DFT results

crystal & case & theory & remark & result \\
\hline
bare ruthenium(0001) & reaction Ru(EtCp)2 → C14H17Ru* + H* (by C-H scission; Ru(EtCp)2 = bis(ethylcyclopentadienyl)ruthenium) at a full inhibitor layer of (dimethylamino)dimethyl(3,3,3-trifluoropropyl)silane (bound by SiMe2(C2H4CF3)(NMe2) → SiC7H15NF3* + ½ H2; 1.9 per nm²), less one molecule per cell,, 1.57 nm² of surface per supercell & rev-vdW-DF2//r²SCAN+rVV10 & not checked against measurements & energy of the adsorbed products relative to the separated reactants -1.21 eV \\
a-HfO2 with a surface OH coverage of 6.7 per nm² & reaction O-H* + LaCp3 → O-La(C5H5)2* + CpH (LaCp3 = tris(cyclopentadienyl)lanthanum) at a full inhibitor layer of butanethiol (bound by BuSH + OH* → C4H9S* + H2O; 3.3 per nm²), 1.19 nm² of surface per supercell & r²SCAN+rVV10 & not checked against measurements; one patch of a glass that a learned potential made; the inhibitors move aside, over an unknown barrier & energy of the transition state with respect to the separated reactants 0.69 eV; activation barrier from the adsorbed state 1.88 eV; transition-state destabilization by the inhibitor (positive if raised), inhibited minus uninhibited surface at their respective best sites 1.82 eV; energy of the adsorbed products relative to the separated reactants 0.38 eV; reaction energy including product desorption, relative to the separated reactants 0.54 eV \\
H/O/TiN(111) with a full O layer on the next-layer N sites and an H:O ratio of 1:3, H sitting on O & reaction Ru(cymene)(chd) → Ru(cymene)* + chd (with further changes of bonds; Ru(cymene)(chd) = (1,3-cyclohexadiene)(p-cymene)ruthenium), in-plane cell area 0.93 nm², pressure of the gas 10 Pa & transition-state theory on rev-vdW-DF2//r²SCAN+rVV10 & not checked against measurements; other bonds change too; with estimated vibrations & Arrhenius-form activation energy for release of the gaseous product from the surface at 250 °C 0.50 eV; log10 k_des (k_des in s⁻¹) for the gaseous product at 250 °C 8.6 \\
a-SiO2 with a surface OH coverage of 4.1 per nm² & triisobutylaluminium adsorbed on a full inhibitor layer of (dimethylamino)trimethylsilane (bound by SiMe3(NMe2) + H* → SiC3H9* + C2H7N; 2.8 per nm²), 1.45 nm² of surface per supercell & ωB97M-V//r²SCAN+rVV10 & not checked against measurements; one patch of a glass that a learned potential made; the slab has a lower form & adsorption energy of the intact molecule, negative when bound -0.83 eV \\
bare tungsten(110) & reaction Mo(C6H6)2 → C12H11Mo* + H* (by C-H scission) at a full inhibitor layer of acetylacetone (enol) (bound by Hacac → C5H7O2* + ½ H2; 2.7 per nm²), in-plane cell area 1.48 nm², pressure of the gas 10 Pa & transition-state theory on rev-vdW-DF2//r²SCAN+rVV10 & not checked against measurements; an unconfirmed saddle; the top may be a constrained point on the way into the layer; with estimated vibrations & log10 of the forward rate constant from the adsorbed state (s⁻¹) at 250 °C -15.8 \\